Simulation summary

compound  system  functional  remark  result
amorphous Al2O3 with 7.2 OH per nm²  reaction O-H* + WF6 → O-WF5* + HF, 1.11 nm² cell, gas at 10 Pa  transition-state theory on HSE06-D3(BJ)//r²SCAN+rVV10  not checked against measurements; one patch of a glass that a learned potential made; other bonds change too; the slab has a lower form  Arrhenius activation energy of desorption of the gaseous product (250 °C) 0.62 eV; log10 of the rate constant of desorption of the gaseous product in s⁻¹ (250 °C) 9.9
Cu2O(100) with 5.6 bridging OH per nm² (a model of copper's native oxide)  reaction O-H* + SiMe3(NMe2) → O-SiMe3* + HNMe2 (SiMe3(NMe2) = (dimethylamino)trimethylsilane), 1.43 nm² cell, gas at 10 Pa  transition-state theory on r²SCAN+rVV10  not checked against measurements  Arrhenius activation energy of desorption of the gaseous product (250 °C) 0.60 eV; log10 of the prefactor of desorption of the gaseous product in s⁻¹ (250 °C) 16.8; log10 of the rate constant of desorption of the gaseous product in s⁻¹ (250 °C) 11.0
α-cristobalite SiO2(101) with 4.9 NH2 per nm²  reaction N-H* + HfCl4 → N-HfCl3* + HCl, 1.63 nm² cell, gas at 10 Pa  transition-state theory on HSE06-D3(BJ)//r²SCAN+rVV10  not checked against measurements; the slab has a lower form; the surface is metastable, as it has a lower form  Arrhenius activation energy of desorption of the gaseous product (250 °C) 0.24 eV; log10 of the rate constant of desorption of the gaseous product in s⁻¹ (250 °C) 12.9
amorphous Ta2O5 with 4.7 OH per nm²  reaction O-H* + Ru(acac)3 → O-Ru(acac)2* + Hacac (Ru(acac)3 = tris(acetylacetonato)ruthenium), 1.27 nm² cell, gas at 10 Pa  transition-state theory on optB88-vdW//r²SCAN+rVV10  not checked against measurements; one patch of a glass that a learned potential made; the slab has a lower form  Arrhenius activation energy of desorption of the gaseous product (250 °C) 1.70 eV; log10 of the rate constant of desorption of the gaseous product in s⁻¹ (250 °C) 1.9